Task: estimate the HSE06 hybrid DFT result for nitrogen incorporated on the oxygen sublattice adjacent to zinc incorporated on the aluminum sublattice in α-Al2O3 in R-3c (charge +1, spin 1/2, about C1 symmetry, nucleus: Al with 5 O at 1.85 to 1.96 Å and 1 N at 1.94 Å, 1.94 Å from the atom with the most spin) (remark: this charge is never the stable one).
Answer: ²⁷Al quadrupolar coupling constant -4.70 MHz, electric field gradient asymmetry parameter 0.85, net unpaired spin inside the atomic Voronoi polyhedron 0.001 electrons, s contribution to the site's PAW-sphere spin magnetisation -0.002 electrons, p-orbital spin population in the atom's PAW sphere -0.002 electrons and d contribution to the site's PAW-sphere spin magnetisation 0.002 electrons

Q: What does DD-PBE0 on HSE06 geometries give for hafnium incorporated on the aluminum sublattice adjacent to hafnium incorporated on the aluminum sublattice in wurtzite AlN (charge +1, spin 1/2, about Cs symmetry, nucleus: Al with 4 N at 1.85 to 1.90 Å, 3.24 Å from the atom with the most spin)?
A: The ²⁷Al quadrupolar coupling constant is -3.72 MHz and the net unpaired spin inside the atomic Voronoi polyhedron is 0.007 electrons.